According to DFT-r2SCAN, Ba4Ta2O9 (P6_3/m, #176) (-2.4% strain applied along the [1-100] axis) (remark: without LO-TO splitting) has a highest-frequency Γ mode without LO–TO splitting of 810 cm-1.
According to CHGNet 0.3.0+D3(BJ) (machine-learned potential), C2H4N4 (P2_1/c, #14) (at a pressure of 1 GPa) (remark: without LO-TO splitting) has a highest-frequency Γ mode without LO–TO splitting of 3075 cm-1.
At the PET-OMat-S (machine-learned potential) level, NpPt (Cmcm, #63) ((001) in-plane biaxial strain of +3%, no out-of-plane cell relaxation) (remark: without LO-TO splitting) shows a highest-frequency Γ mode without LO–TO splitting of 103 cm-1.
According to PET-OMat-S (machine-learned potential), Co2Pd2Mn (I4mm, #107) (remark: without LO-TO splitting) has a highest-frequency Γ mode without LO–TO splitting of 253 cm-1.